Simulation summary

C22H36CuN6O12 [P-1] was studied in r²SCAN+rVV10, where its electron mass (along b) equals 8.0 m_e. MnPd9Bi2 [P4/mmm] was studied in r2SCAN meta-GGA, where its formation energy equals -0.29 eV/atom. ScMgRu [Cmcm] was studied in r2SCAN meta-GGA, where its mean Bader basin volume (Sc) equals 11.2 Å³, its mean Bader basin volume (Mg) equals 7.5 Å³ and its mean Bader basin volume (Ru) equals 34.2 Å³. Within r²SCAN+U, AcNiF6 [C2/m] is found to have a magnetic moment of 0.12 μB/atom.